Computed values

Compound & Space group & Theory & Result \\
\hline
K$_{3}$Sn(HF$_{2}$)F$_{6}$ & C2/c & r2SCAN with spin–orbit coupling & valence spin splitting 0.00 meV; valence spin splitting coefficient α 0.00 eV Å; conduction spin splitting 0.00 meV; conduction spin splitting coefficient α 0.00 eV Å \\
FrHTe & Amm2 & r2SCAN with spin–orbit coupling & valence spin splitting 13 meV; valence spin splitting coefficient α 0.13 eV Å; conduction spin splitting 9 meV \\
LaRuAsN & P4/nmm & r²SCAN & electrons per atom (filled shells, La 5d) 1.6; band centre from the Fermi level (filled shells, La 5d) -3.41 eV; electrons per atom (filled shells, La 4f) 0.2; band centre from the Fermi level (filled shells, La 4f) -2.47 eV; electrons per atom (filled shells, Ru 4d) 7.5; band centre from the Fermi level (filled shells, Ru 4d) -2.67 eV \\
BaNi$_{2}$Ge$_{2}$ & Pnma & r²SCAN & resistivity times mean free path along worst axis 46.0 ×10⁻¹⁶ Ω m² \\